Calculated properties

the bcc W(110) / 12.3 C atoms per nm² / bcc W(110) junction (listed from the bottom up, close-packed rows parallel) was studied in DFT-r2SCAN (remark: an idealized interface), where its mean Bader charge of the interlayer's C atoms equals -1.47 e and its shortest C-W distance equals 2.12 Å.
Within DFT-r2SCAN, the C11b MoSi2(110)/C11b MoSi2(110) interface containing 7.1 × 10¹⁴ C atoms/cm² (listed in order from bottom to top, close-packed rows aligned in plane) (remark: an idealized interface; a lower structure may exist) is found to have a mean Bader charge of the interlayer's C atoms of -1.11 e, a shortest C-Si distance of 1.89 Å and a shortest C-Mo distance of 2.16 Å.